First-principles data

| crystal | space group | method | remark | result |
|---|---|---|---|---|
| Ba2CdB6O12 | R-3 | HSE06 hybrid DFT | - | computed direct gap Eg^dir 6.87 eV |
| SmIrSi3 | I4mm | r2SCAN meta-GGA | 4f moments left out | magnetic moment 0.00 Bohr magnetons per atom |
| CaRhSi | P2_1/c | r2SCAN meta-GGA | - | cell volume per atom 19.1 Å^3/atom |
| calcium in a 700 nm film of Ga14In22N36 with a doping density of 2.5×10^17 cm^-3 | - | HSE06 with charge correction, band edges from PBE+U corrected to HSE06 | - | transition level referenced to the VBM 0.4593 eV |